Computed values

[DFT-PBEsol] LaPb₂TaO₆ (lanthanum lead tantalum oxide) in R3̄, #148: average electron effective mass = 0.45 m_e
[MACE-MPA-0 (machine-learned potential)] InNaO in P4222: lowest optical phonon frequency at Γ (imaginary shown as negative) = -237.0 cm-1
[EAM (force field)] intermetallic W₃Ag in P2/m, #10: mean atomic volume = 17 Å3/atom
[DFT (r2SCAN)] LaIrGe₃ (lanthanum iridium germanide) in I4mm, #107 (remark: without LO-TO splitting): ω_max(Γ) = 252 cm-1
[DFT-PBE] NbZrSnO₆ (niobium zirconium tin oxide) in P3m1, #156: density of electronic states g(E) within roughly 0.2 eV on either side of the Fermi level = 0.302 states/eV per atom
[DFT (LDA)] TaWN₂ (tantalum tungsten nitride) in P3̄m1, #164 (remark: doubtful: it includes the strain energy of another functional's geometry): formation energy from the elements = -1.0 eV per atom
[DFT (LDA)] WAs (tungsten arsenide) in P6₃mc, #186: density of electronic states g(E) within roughly 0.2 eV on either side of the Fermi level = 0.980 states/eV per atom
[DFT-PBEsol] CdZn₄S₅ (cadmium zinc sulfide) in I4̄m2, #119: crystallographic density Dx = 4.379 g/cm3, average distance from each atom to its closest neighbor = 2.344 angstrom, lattice parameter a = 3.842 angstrom, c = 27.45 angstrom, average distance from the S site to its 4 nearest neighbors = 2.363 angstrom
[PBE+D3(BJ)] Bi₂Sb₂S₃Te₃ in Cm, #8, +1.5% strain applied along the [010] axis: mean atomic volume = 29 Å3/atom
[PBE0@PBE] Ba3GaPO7 in P63mc: calculated minimum direct band gap = 5.663 eV
[DFT-PBE] Au2AlSn in P-6m2: density of electronic states g(E) within roughly 0.2 eV on either side of the Fermi level = 0.271 states/eV per atom, avg. Fermi velocity vF = 11.45 10⁵ m/s
[DFT-PBEsol] Cu2MgSiO4 in P-3m1: formation energy from the elements = -1.4 eV per atom
[PBE+U] BaCd₂Cr₆O₁₂ (barium cadmium chromium oxide) in P6̄, #174: max. atomic spin moment ms = 2.980 Bohr magnetons
[WC] NbMoN₂ (niobium molybdenum nitride) in P3̄m1, #164, pressure: 10 GPa: calculated electronic band gap = 0.0 eV
[DFT (r2SCAN)] CaSi₂ (calcium silicide) in P4₁32, #213: lowest optical phonon frequency at Γ (imaginary shown as negative) = 60.29 cm-1
[DFT (r2SCAN)] In in I4/mmm, #139: elastic modulus C44 = 9.58 GPa [observed: C44 = 6.55 GPa (single crystal, 293 K)]